## AgBi2GeTe4 in P2/m, no. 10, pressure: 2 GPa
PBEsol results
calculated energy band gap: 0.0 eV

## As3BiGaIn3 in Cm, no. 8
PET-MAD-S 1.6+D3(BJ) (machine-learned potential) results
G_VRH: 24.05 GPa
Young's modulus (Voigt–Reuss–Hill average): 62.42 GPa
polycrystalline Poisson's ratio ν (Hill average): 0.297
vL (polycrystal): 3.694 km s⁻¹
polycrystalline transverse sound velocity: 1.983 km s⁻¹
elastic Debye temperature θD: 215.2 K

## C3TaW2Zr in R3m, no. 160
PBEsol results
atomic volume: 12 Å³/atom

## ordered Ba2GeN2BrI0.5Cl0.5 in P1, no. 1
LDA results
me*: 0.40 m₀